Task: estimate the DFT (r2SCAN) result for Mg2 O8 Sn3 in P6_3mc, hexagonal.
Answer: volume 12.1 Å³/atom